Q: What does r2SCAN+SOC give for the (001) surface of Hf2ZnC in Cmcm (4.5 Å film)?
A: The density of states within about 0.2 eV of the Fermi level is 0.600 states/eV per atom.

Q: What does PET-OMAD-S+D3(BJ) (machine-learned potential) give for the (010) surface of Ba2GeBi2 in C2/m (6.9 Å film)?
A: The surface energy is 0.75 J/m2.

Experimentally, undoped Mg2SiO4 (forsterite, Pnma) has a band gap of 8.7 eV (300 K, normal-incidence specular reflectance).
Task: estimate the DFT (PBEsol) result for the Sn_Si defect in Mg₂SiO₄ in P3̄m1 (1 of 6 replaced).
Answer: calculated widest gap near the Fermi level 3.650 eV and calculated gap between filled and empty levels 3.650 eV

Task: estimate the hybrid DFT (HSE06) result for the In_As⁰ defect (site 1 of 4) in In₃GaAs₄ in P3m1 (simulation box of 32 atoms).
Answer: calculated gap between filled and empty levels 0.000 eV

Task: estimate the WC result for Mn₂FeB₂ in P4/mbm.
Answer: density of states within about 0.4 eV of the Fermi level 0.793 states/eV per atom, spin polarisation near the Fermi level 20.31 % and largest spin moment on one atom 1.785 μB

Task: estimate the DFT (r2SCAN) result for a (100)-oriented HfGeO₄ surface in I4₁/amd (10.0 Å thick film).
Answer: electron affinity 3.59 eV

Task: estimate the hybrid DFT (HSE06) result for the In_Al defect (site 2 of 2) in Ga₄Al₄PAs₇ in R3 (1 of 8 replaced).
Answer: substitution energy 0.55 eV

Q: What does rev-vdW-DF2 give for the V_Hf⁰ defect (site 4 of 4) in Hf₄Se₇Te in P3m1 (simulation box of 36 atoms)?
A: The density of states within about 0.4 eV of the Fermi level is 0.351 states/eV per atom.

Q: What does DFT (r2SCAN) give for the V_Au⁰ defect in MgYAu₂ in P4/mmm (simulation box of 32 atoms)?
A: The density of states within about 0.4 eV of the Fermi level is 0.470 states/eV per atom.

Q: What does DFT (PBEsol) give for the (110) surface of La2OSe2 in Cmc21 (8.0 Å film)?
A: The mean distance to the nearest neighbour is 2.488 Å, the distance between the film's outermost nuclei is 8.484 Å and the shortest distance between two atoms is 2.155 Å.

Task: estimate the hybrid DFT (HSE06) result for the (100) surface of LaAuZn2In in I-4m2 (6.5 Å film).
Answer: work function 3.56 eV

Task: estimate the DFT-LDA result for a neutral Cd vacancy (site 4 of 5) in Cd5ZnS3Se3 in Cm (24-atom cell) (remark: doubtful: the moment doesn't fit the electron count, so bands are partly filled on this k-mesh).
Answer: net spin moment of the cell 0.500 μB and largest spin moment on one atom 0.079 μB

Task: estimate the DFT (PBEsol) result for the Ni_Au defect in CaAu₂Al in P6₃/mmc (with 25% nickel).
Answer: density of states within about 0.4 eV of the Fermi level 0.485 states/eV per atom

Task: estimate the DFT (PBEsol) result for Sc2IrAl in P4/mmm.
Answer: bulk modulus 115 GPa

Q: What does DFT (PBEsol) give for a neutral O interstitial in MgIrCu2 in P4/mmm (32-atom cell, from the pure elements)?
A: The defect formation energy is -0.49 eV.

Task: estimate the DFT (r2SCAN) result for the Sr_K defect (site 1 of 2) in RbK₂BiI₆ in R3 (1 of 8 replaced).
Answer: substitution energy -0.26 eV